With MACE-MPA-0 (machine-learned potential), we obtain for the (010) surface of MoW5 in Cmmm (20.2 Å film) a surface energy per unit area of 3.21 J/m^2.